Computed values

formula  symmetry  case  functional  remark  formation energy [eV]
FeCo14Ge  P4/mmm  neutral Co vacancy (site 2 of 5), 32-atom cell, from the pure elements  PET-OMat-S (machine-learned potential)  -  1.88
tetragonal Pb₅SSe₃Te  I4mm  neutral lead vacancy (next to 1 S and 5 Se), relative to the pure elements, supercell of 30 atoms  r2SCAN  -  2.51
orthorhombic Cd₄SSe₃  Amm2  neutral cadmium vacancy (next to 2 S and 2 Se), relative to the pure elements, supercell of 32 atoms  HSE06  doubtful: it includes the strain energy of another functional's geometry  4.71
trigonal CaPtSn  P31m  neutral platinum vacancy (next to 6 Ca and 3 Sn), relative to the pure elements, supercell of 27 atoms  PET-OMat-S (machine-learned potential)  -  1.67
tetragonal FeRhNi₂  P4/mmm  neutral rhodium vacancy, relative to the pure elements, supercell of 32 atoms  r2SCAN  -  2.20
monoclinic Li₃Ba₂NbN₄  C2/c  neutral niobium vacancy, relative to the pure elements, supercell of 60 atoms  r2SCAN+D3(BJ)  doubtful: a label or description may not fit the structure that was computed  11.19
tetragonal TaNb₁₄Rh  P4/mmm  neutral niobium vacancy (site 4 of 5), relative to the pure elements, supercell of 32 atoms  MACE-MPA-0 (machine-learned potential)  -  2.47
trigonal ScPbIO₆  P312  neutral interstitial fluorine atom, relative to the pure elements, supercell of 27 atoms  r2SCAN  -  -1.11
triclinic Pb₇S₅Se₂  P1̄  neutral lead self-interstitial, relative to the pure elements, supercell of 28 atoms  PBEsol  -  2.69
monoclinic In₆AlP₄As₃  Cm  neutral arsenic-on-phosphorus antisite (site 4 of 4), relative to the pure elements, supercell of 42 atoms  SevenNet-l3i5 (machine-learned potential)  -  0.01
rhombohedral Rb₄CaBr₆  R3̄c  neutral rubidium vacancy (6-fold site), relative to the pure elements, supercell of 44 atoms  r2SCAN  -  5.08
hexagonal SnGe₂C  P6̄m2  neutral germanium vacancy (next to 4 Ge), relative to the pure elements, supercell of 32 atoms  SevenNet-l3i5 (machine-learned potential)  -  0.19